Calculated properties

With DFT (PBEsol), we obtain for ZrTiAgIn (P4mm) (on the lattice of ZrTiCuIn) (remark: doubtful) a mean Fermi velocity ⟨vF⟩ of 3.259 10⁵ m/s.
Calculations on Nb3In (P4/mmm) with r²SCAN+SOC (remark: doubtful) yield a mean Fermi velocity ⟨vF⟩ of 3.211 10⁵ m/s.
With HSE06 hybrid DFT, we obtain for hcp cadmium (remark: doubtful) a mean Fermi velocity ⟨vF⟩ of 13.41 10⁵ m/s.
Calculations on L21 MnCo2Al with DFT (PBEsol) yield a mean Fermi velocity ⟨vF⟩ of 1.527 10⁵ m/s, a near-EF spin polarization of 84.57 % and a maximum local spin moment of 2.604 μ_B.
Calculations on InAl (Cmcm) with DFT (PBEsol) yield a mean Fermi velocity ⟨vF⟩ of 11.55 10⁵ m/s, a VRH shear modulus G of 11.92 GPa, an E_VRH of 33.27 GPa, a polycrystalline Poisson's ratio ν (Hill average) of 0.395, a speed of sound (longitudinal, polycrystalline) of 3.515 km s⁻¹ and a polycrystalline transverse sound velocity of 1.462 km s⁻¹.
Calculations on tetragonal VAgSi2 (P4/mmm) with r2SCAN meta-GGA (remark: doubtful) yield a mean Fermi velocity ⟨vF⟩ of 3.486 10⁵ m/s.
Calculations on rhombohedral Ba2IrCu (R3m) (-0.75% equibiaxial strain in (0001)) with r2SCAN meta-GGA (remark: doubtful) yield a mean Fermi velocity ⟨vF⟩ of 2.728 10⁵ m/s.
Calculations on tetragonal SrAgLaIn (P4mm) (in the unit cell of SrMgLaIn) with optB88-vdW (remark: doubtful) yield a mean Fermi velocity ⟨vF⟩ of 2.794 10⁵ m/s.
With DFT (PBEsol), we obtain for omega-phase titanium (uniaxial [1-100] strain of +1.2%) a mean Fermi velocity ⟨vF⟩ of 2.242 10⁵ m/s, a strain energy of 1.164 meV/atom and a longitudinal stress in uniaxial tension (+) or compression (−) of 1.894 GPa.
Calculations on cubic Pd3Rh (Pm-3m) with LDA+SOC (remark: doubtful) yield a mean Fermi velocity ⟨vF⟩ of 2.538 10⁵ m/s.
Calculations on NbGa (Cmcm) (-0.5% biaxial strain in the (010) plane) with DFT-LDA yield a mean Fermi velocity ⟨vF⟩ of 4.609 10⁵ m/s, a strain energy of 1.060 meV/atom and an average in-plane normal stress (+ tensile, − compressive) of -1.792 GPa.
Calculations on triclinic AgIn (P-1) with DFT (PBEsol) (remark: doubtful) yield a mean Fermi velocity ⟨vF⟩ of 9.616 10⁵ m/s.
With WC, we obtain for InGa (P4/mmm) (on the lattice of InSn) (remark: doubtful) a mean Fermi velocity ⟨vF⟩ of 12.01 10⁵ m/s.
Calculations on orthorhombic Pd3Zn (Pmmm) (in the unit cell of Rh3Zn) with HSE06 hybrid DFT yield a mean Fermi velocity ⟨vF⟩ of 6.261 10⁵ m/s.
With MS-B86bl, we obtain for tetragonal Sr2PtZn (P4/mmm) (remark: doubtful) a mean Fermi velocity ⟨vF⟩ of 5.533 10⁵ m/s.
With WC, we obtain for cubic InZn2Sn (Fm-3m) (remark: doubtful) a mean Fermi velocity ⟨vF⟩ of 10.05 10⁵ m/s.
With MVS, we obtain for tetragonal ordered In0.5Ga0.5Te (P4/mmm) (pressure: 6 GPa) (remark: doubtful) a mean Fermi velocity ⟨vF⟩ of 7.933 10⁵ m/s.
Calculations on tetragonal RuCuGa2 (P4/mmm) with LDA (VWN) (remark: doubtful) yield a mean Fermi velocity ⟨vF⟩ of 5.239 10⁵ m/s.
Calculations on Ir3In (Pm-3m) (on the lattice of Pt3In) with DFT (PBEsol) (remark: doubtful) yield a mean Fermi velocity ⟨vF⟩ of 3.107 10⁵ m/s.
Calculations on tetragonal CaLaYAg (P4mm) with DFT-LDA (remark: doubtful) yield a mean Fermi velocity ⟨vF⟩ of 2.678 10⁵ m/s.
Calculations on NiAs-type ScTe (P63/mmc) with DFT (PBEsol) (remark: doubtful) yield a mean Fermi velocity ⟨vF⟩ of 3.126 10⁵ m/s.
With r2SCAN meta-GGA, we obtain for tetragonal Mg2CuSn (P4/mmm) (in the unit cell of Mg2AuSn) (remark: doubtful) a mean Fermi velocity ⟨vF⟩ of 10.42 10⁵ m/s.
With r2SCAN meta-GGA, we obtain for cubic W3Cr (Fm-3m) (remark: doubtful) a mean Fermi velocity ⟨vF⟩ of 4.008 10⁵ m/s.
Calculations on TaAgGa2 (P4/mmm) with rSCAN (remark: doubtful) yield a mean Fermi velocity ⟨vF⟩ of 7.016 10⁵ m/s.
Calculations on tetragonal In2AgZn (P4mm) with HSE06 hybrid DFT (remark: doubtful) yield a mean Fermi velocity ⟨vF⟩ of 12.64 10⁵ m/s.
With SCAN+rVV10, we obtain for LaInSiSn (Pmmm) (on the lattice of LaInGaSn) (remark: doubtful) a mean Fermi velocity ⟨vF⟩ of 7.442 10⁵ m/s.
With AM05, we obtain for tetragonal Ti2Rh (I4/mmm) a mean Fermi velocity ⟨vF⟩ of 4.029 10⁵ m/s.
Calculations on L12 TiCo3 (Pm-3m) with DFT (PBEsol) yield a mean Fermi velocity ⟨vF⟩ of 2.302 10⁵ m/s.
Calculations on tetragonal MgLaY (I4mm) with r2SCAN meta-GGA yield a mean Fermi velocity ⟨vF⟩ of 2.057 10⁵ m/s, a direction-averaged Drude plasma frequency of 2.392 eV, a free-carrier plasma energy in the ab plane of 2.712 eV, an ωp ∥ c of 1.567 eV, an orientation-averaged ρλ product of 20.25 10⁻¹⁶ Ω m² and a basal-plane ρλ of 16.05 10⁻¹⁶ Ω m².
With HSE06 hybrid DFT, we obtain for hexagonal SrPdCd (P-6m2) (remark: doubtful) a mean Fermi velocity ⟨vF⟩ of 8.347 10⁵ m/s.
Calculations on rhombohedral TiCuAl2 (R3m) with DFT (PBEsol) (remark: doubtful) yield a mean Fermi velocity ⟨vF⟩ of 3.779 10⁵ m/s.
With DFT-LDA, we obtain for tetragonal Zr2CuSn (P4/mmm) (in the unit cell of Ti2CuSn) (remark: doubtful) a mean Fermi velocity ⟨vF⟩ of 3.612 10⁵ m/s.